Calculated properties

Within r2SCAN meta-GGA, the Ti4TaAl5 (110) surface in P4/mmm, tetragonal (thickness t = 7.9 Å) is found to have a mean distance to the nearest neighbour of 2.771 Å, a distance between the film's outermost nuclei of 6.030 Å and a shortest distance between two atoms of 2.758 Å.
Within r2SCAN meta-GGA, the La3In2Ga2 (010) surface in C2/m, monoclinic (thickness t = 8.3 Å) is found to have a mean distance to the nearest neighbour of 2.887 Å, a distance between the film's outermost nuclei of 6.608 Å and a shortest distance between two atoms of 2.532 Å.
Within r2SCAN meta-GGA, the La5YAs6 (010) surface in C2/m, monoclinic (thickness t = 19.3 Å) is found to have a mean distance to the nearest neighbour of 2.994 Å, a distance between the film's outermost nuclei of 17.18 Å and a shortest distance between two atoms of 2.908 Å.
Within HSE06 hybrid DFT, the Bi2O2Se (001) surface in C2/c, monoclinic (thickness t = 5.7 Å) is found to have a mean distance to the nearest neighbour of 2.187 Å, a distance between the film's outermost nuclei of 4.932 Å and a shortest distance between two atoms of 2.045 Å.
Within DFT (PBEsol), the PdCoO2 delafossite (11-20) surface (thickness t = 5.6 Å) is found to have a mean distance to the nearest neighbour of 1.871 Å, a distance between the film's outermost nuclei of 4.228 Å and a shortest distance between two atoms of 1.804 Å.
Within DFT (PBEsol), the Ag2SnTe3 (010) surface in Fdd2, orthorhombic (thickness t = 6.8 Å) is found to have a mean distance to the nearest neighbour of 2.738 Å, a distance between the film's outermost nuclei of 4.998 Å and a shortest distance between two atoms of 2.733 Å.
the TaNO (001) surface in C2/m, monoclinic (thickness t = 12.8 Å) was studied in r2SCAN meta-GGA, where its mean distance to the nearest neighbour equals 1.936 Å, its distance between the film's outermost nuclei equals 11.13 Å and its shortest distance between two atoms equals 1.872 Å.
Within HSE06 hybrid DFT, the MgZn2Te3 (100) surface in I-4m2, tetragonal (thickness t = 8.7 Å) is found to have a mean distance to the nearest neighbour of 2.642 Å, a distance between the film's outermost nuclei of 7.115 Å and a shortest distance between two atoms of 2.606 Å.
the Ga3NPSb (11-20) surface in P3m1, trigonal (thickness t = 3.7 Å) was studied in r2SCAN meta-GGA, where its mean distance to the nearest neighbour equals 2.142 Å, its distance between the film's outermost nuclei equals 3.064 Å and its shortest distance between two atoms equals 1.878 Å.
the LuPtP (11-20) surface in P-6m2, hexagonal (thickness t = 6.1 Å) was studied in r2SCAN meta-GGA, where its mean distance to the nearest neighbour equals 2.527 Å, its distance between the film's outermost nuclei equals 4.528 Å and its shortest distance between two atoms equals 2.356 Å.
the Sr5Ca (101) surface in P4/mmm, tetragonal (thickness t = 13.2 Å) was studied in r2SCAN meta-GGA, where its mean distance to the nearest neighbour equals 4.077 Å, its distance between the film's outermost nuclei equals 12.04 Å and its shortest distance between two atoms equals 3.971 Å.
the RuCo3Cu (11-20) surface in R3m, rhombohedral (thickness t = 7.6 Å) was studied in DFT (PBEsol), where its mean distance to the nearest neighbour equals 2.374 Å, its distance between the film's outermost nuclei equals 6.295 Å and its shortest distance between two atoms equals 2.308 Å.
The (100) surface of Sc2GeTe4 in I-4m2 (8.7 Å film) was studied in r2SCAN meta-GGA, where its mean distance to the nearest neighbour equals 2.800 Å, its distance between the film's outermost nuclei equals 6.931 Å and its shortest distance between two atoms equals 2.669 Å.
Within r2SCAN meta-GGA, the ordered LaP0.5As0.5 (110) surface in P4/mmm, tetragonal (thickness t = 6.0 Å) is found to have a mean distance to the nearest neighbour of 2.933 Å, a distance between the film's outermost nuclei of 3.049 Å and a shortest distance between two atoms of 2.872 Å.
Within r2SCAN meta-GGA, the Ba4SrAu (110) surface in P21/m, monoclinic (thickness t = 10.6 Å) is found to have a mean distance to the nearest neighbour of 3.480 Å, a distance between the film's outermost nuclei of 9.728 Å and a shortest distance between two atoms of 3.096 Å.
Within r2SCAN meta-GGA, the CaCuAs (11-20) surface in P-6m2, hexagonal (thickness t = 10.2 Å) is found to have a mean distance to the nearest neighbour of 2.527 Å, a distance between the film's outermost nuclei of 8.383 Å and a shortest distance between two atoms of 2.279 Å.
The (010) surface of V7Ru5 in Cmmm (6.3 Å film) was studied in r2SCAN meta-GGA, where its mean distance to the nearest neighbour equals 2.518 Å, its distance between the film's outermost nuclei equals 4.186 Å and its shortest distance between two atoms equals 2.476 Å.
the beta-Mn-type Mo3Al2C (001) surface (thickness t = 5.1 Å) was studied in r2SCAN meta-GGA, where its mean distance to the nearest neighbour equals 2.232 Å, its distance between the film's outermost nuclei equals 4.197 Å and its shortest distance between two atoms equals 2.008 Å.
the Ca3FeN3 (001) surface in Cmcm, orthorhombic (thickness t = 9.9 Å) was studied in DFT (PBEsol), where its mean distance to the nearest neighbour equals 2.009 Å, its distance between the film's outermost nuclei equals 7.462 Å and its shortest distance between two atoms equals 1.738 Å.
Within r2SCAN meta-GGA, the Pd2Al (110) surface in I4/mmm, tetragonal (thickness t = 14.5 Å) is found to have a mean distance to the nearest neighbour of 2.530 Å, a distance between the film's outermost nuclei of 12.56 Å and a shortest distance between two atoms of 2.469 Å.
the NiSbTe (001) surface in P213, cubic (thickness t = 6.3 Å) was studied in r2SCAN meta-GGA, where its mean distance to the nearest neighbour equals 2.530 Å, its distance between the film's outermost nuclei equals 4.857 Å and its shortest distance between two atoms equals 2.502 Å.
Within r2SCAN meta-GGA, the Hf2Al (100) surface in I4/mcm, tetragonal (thickness t = 13.5 Å) is found to have a mean distance to the nearest neighbour of 2.754 Å, a distance between the film's outermost nuclei of 11.58 Å and a shortest distance between two atoms of 2.621 Å.
the TaNbCrRu (110) surface in P4mm, tetragonal (thickness t = 4.4 Å) was studied in r2SCAN meta-GGA, where its mean distance to the nearest neighbour equals 2.565 Å, its distance between the film's outermost nuclei equals 2.350 Å and its shortest distance between two atoms equals 2.550 Å.
Within r2SCAN meta-GGA, the SrMgAgSn2 (100) surface in I-4m2, tetragonal (thickness t = 6.9 Å) is found to have a mean distance to the nearest neighbour of 2.927 Å, a distance between the film's outermost nuclei of 5.308 Å and a shortest distance between two atoms of 2.772 Å.